Formula; Symmetry; Functional; ΔEf [eV per atom]
TlSrF3; Pm-3m, No. 221; MS1; -2.91
TaCrIr6; P4/mmm, No. 123; r²SCAN; -0.46